Computed values

1. Ta14NbW in Cmmm: DFT-r2SCAN Ta 5d projected DOS at the Fermi level (states/eV per Ta atom) 0.97, Nb 4d projected DOS at the Fermi level (states/eV per Nb atom) 1.03, W 5d projected DOS at the Fermi level (states/eV per W atom) 0.66
2. BaLaSe2 in P6_3/mmc: r2SCAN+rVV10 Ba 5d projected DOS at the Fermi level (states/eV per Ba atom) 0.62, La 5d projected DOS at the Fermi level (states/eV per La atom) 0.97, La 4f projected DOS at the Fermi level (states/eV per La atom) 0.16, Se 4p projected DOS at the Fermi level (states/eV per Se atom) 0.059
3. Y5Si3C in P63/mcm: DFT-r2SCAN Y 4d projected DOS at the Fermi level (states/eV per Y atom) 0.67, Si 3p projected DOS at the Fermi level (states/eV per Si atom) 0.65, C 2p projected DOS at the Fermi level (states/eV per C atom) 0.78
4. Ce2SnS5 in Pbam: DFT-r2SCAN Ce 5d projected DOS at the Fermi level (states/eV per Ce atom) 0.015, Ce 4f projected DOS at the Fermi level (states/eV per Ce atom) 0.69, Sn 5s projected DOS at the Fermi level (states/eV per Sn atom) 0.023, Sn 5p projected DOS at the Fermi level (states/eV per Sn atom) 0.002, S 3p projected DOS at the Fermi level (states/eV per S atom) 0.011
5. TaMoB2 in Amm2: DFT-r2SCAN Ta 5d projected DOS at the Fermi level (states/eV per Ta atom) 0.54, Mo 4d projected DOS at the Fermi level (states/eV per Mo atom) 0.69, B 2p projected DOS at the Fermi level (states/eV per B atom) 0.097
6. Eu2Ta2O7 in Cmcm: DFT-r2SCAN Eu 5d projected DOS at the Fermi level (states/eV per Eu atom) 0.028, Eu 4f projected DOS at the Fermi level (states/eV per Eu atom) 1.93, Ta 5d projected DOS at the Fermi level (states/eV per Ta atom) 0.36, O 2p projected DOS at the Fermi level (states/eV per O atom) 0.028
7. Ca3Pd4As4 in Pmmm: DFT-r2SCAN Ca 3d projected DOS at the Fermi level (states/eV per Ca atom) 0.19, Pd 4d projected DOS at the Fermi level (states/eV per Pd atom) 0.30, As 4s projected DOS at the Fermi level (states/eV per As atom) 0.027, As 4p projected DOS at the Fermi level (states/eV per As atom) 0.40
8. V6NiPd in Pm-3: DFT-r2SCAN V 3d projected DOS at the Fermi level (states/eV per V atom) 1.00, Ni 3d projected DOS at the Fermi level (states/eV per Ni atom) 0.63, Pd 4d projected DOS at the Fermi level (states/eV per Pd atom) 0.26